DFT-PBEsol run on In6AlPAs6 in Imm2, S substituting for As (site 3 of 3), 1 in 12 finished: energy of substitution = -0.25 eV
DFT-PBEsol run on RbPdF6 (11-20) surface in R-3m, #166, t_film = 7.7 Å finished: WF = 8.68 eV
DFT-HSE06 run on MgAgCu2 in I4/mmm, (100) surface, 9.6 Å film (remark: doubtful: it includes the strain energy of another functional's geometry) finished: surface energy = 1.09 J/m2
DFT-r2SCAN run on VMnCoPt in P-1, #2 (remark: doubtful) finished: lattice parameter a = 3.655 Å, cell parameter along the b axis = 3.788 Å, unit cell dimension c = 3.860 Å, density = 11.18 g/cm³, mean distance to the closest neighbouring atom = 2.631 Å, average distance d_avg from Mn to the 12 nearest atoms = 2.665 Å
AM05 run on Y2RhSi2, film with its surfaces parallel to the (100) planes, ca. 13 Å thick, in the ordered crystal's own setting, outermost Y sites occupied by Sc finished: WF = 3.42 eV
DFT-r2SCAN run on hcp Fe in P63/mmc, #194, As_Fe, 1 out of 36 finished: lattice parameter a = 2.536 Å, unit cell dimension c = 4.393 Å, average distance from the dopant site to its 12 nearest neighbors = 2.604 Å, atomic volume change ΔΩ/Ω0 = 24.03 %
DFT-HSE06 run on ordered Cd0.5Zn0.5Se0.5Te0.5 in I212121, #24, neutral Vac_Zn, 32-atom supercell, elemental reference states (remark: doubtful: it includes the strain energy of another functional's geometry) finished: energy of formation = 3.62 eV
DFT-PBEsol run on ordered In0.5Ga0.5As0.5Sb0.5 (11-20) surface in P3m1, #156, t_film = 6.5 Å finished: E_vac − E_CBM = 4.41 eV